DFT results

Formula, System, Method, Remark, Result
4H-silicon carbide, "nearest-neighbor F(C)–Si(C) pair, 4H polytype, charge 0, spin 1/2, on the quasi-cubic site of C and the quasi-cubic site of C, about C1 symmetry, nucleus: Si with 2 C at 1.88 to 1.91 Å and 2 Si at 2.21 to 2.45 Å, 3.21 Å from the atom with the most spin", HSE06, the isotropic part lacks core polarization, isotropic part of the ²⁹Si hyperfine tensor -64.4 MHz; ²⁹Si dipolar hyperfine coupling T (A∥ = a_iso + 2T) -3.73 MHz
pristine Al(111) slab, "band of the antisymmetric Mo-O stretch of O bonded to Al and Mo (mixed with the Al-O stretch of O bonded to Al and Mo; one mode per cell) at the reacting site after the step MoO2Cl2 → MoO2Cl* + Cl*, lateral cell size 1.1 nm²", PBEsol, not checked against measurements; the product may have lower forms, out-of-plane IR intensity per cell 0.0 km/mol